Task: estimate the LDA result for NbWS2Se2 (space group Pm).
Answer: density of states within about 0.4 eV of the Fermi level 0.482 states/eV per atom

Q: What does MACE-MPA-0 (machine-learned potential) give for a nitrogen-for-germanium substitution (NGe) in monoclinic GeSi5 (space group P2/m) (1/4 substitution)?
A: The substitution energy is 1.08 eV.

Task: estimate the optB88-vdW result for a neutral arsenic vacancy (VAs) (site 1 of 2) in rhombohedral Sn4As3 (space group R-3m) (simulation box of 28 atoms).
Answer: density of states within about 0.4 eV of the Fermi level 0.341 states/eV per atom

Q: What does PBE give for a neutral zinc vacancy (VZn) in zincite (ZnO) (simulation box of 36 atoms) (remark: doubtful: the moment doesn't fit the electron count, so bands are partly filled on this k-mesh)?
A: The net spin moment of the cell is 1.827 μB and the largest spin moment on one atom is 0.212 μB.

Q: What does PBE+D3(BJ) give for the (010) surface plane of monoclinic InGa2Al2As5 (space group Cm) (8.2 Å thick film)?
A: The electron affinity is 3.98 eV.

Task: estimate the r²SCAN+rVV10 result for the (11-20) surface plane of trigonal CdHgS2 (space group P3m1) (8.3 Å thick film).
Answer: ionization potential 6.15 eV

Task: estimate the PBEsol result for MoAs (space group P63/mmc).
Answer: volume 15.8 Å³ per atom

Q: What does PBE give for Ca2Al7GaO14 (space group P1) (remark: doubtful)?
A: The hole mass (harmonic mean over directions) is 1.734 m_e.